First-principles data

Calculations on Ti2SiGe in Pmmm (biaxial ε∥ = -1%, (001) plane) with GGA-PBEsol yield a mean density of states in a window of roughly ±0.2 eV centred on EF of 0.598 states/eV per atom, a strain energy per atom of 2.262 meV atom⁻¹ and an average in-plane normal stress (+ tensile, − compressive) of -2.380 GPa.

With rev-vdW-DF2, we obtain for SbGe2BiSe5 in P3m1 a mean density of states in a window of roughly ±0.2 eV centred on EF of 0.125 states/eV per atom.

Calculations on MoSiC2 in P3m1 (biaxial ε∥ = +2.4%, (10-10) plane) with GGA-PBEsol yield a mean density of states in a window of roughly ±0.2 eV centred on EF of 0.405 states/eV per atom.

Calculations on AuGa3 in Pm-3n (pressurized to 2.5 GPa) with r2SCAN meta-GGA (remark: doubtful) yield a mean density of states in a window of roughly ±0.2 eV centred on EF of 0.374 states/eV per atom.